transition-state theory on r²SCAN+rVV10 (no better than guessing on published processes) predicts that the initial uptake of tricarbonyl(trimethylenemethane)ruthenium after the inhibitor 1,2,4-triazole (100 Pa; a layer with a one-molecule gap in each cell wherever it stays) on bare TiN(100) versus amorphous SiO2 with 4.1 OH per nm² (precursor at 10 Pa) (remark: this method missed its lab check on sticking probabilities; first steps on ideal surfaces, not a film's selectivity; one patch of a glass that a learned potential made; the limits are for a further step that takes 1 s or no time; the reference surface relaxed to a lower form; the slab has a lower form; this approach missed its lab check on selectivity; uptake on TiN(100) may be too low) has a lower limit of log10 of the uptake rate on TiN(100) over that on SiO2 at 250 °C of -6.7, a lower limit of log10 of the uptake rate on TiN(100) over that on SiO2 at 350 °C of -5.7, an upper limit of the common logarithm of the ratio of the uptake rate on the (100) surface of TiN to that on SiO2 at 250 °C of -5.2 and an upper limit of the common logarithm of the ratio of the uptake rate on the (100) surface of TiN to that on SiO2 at 350 °C of -2.4.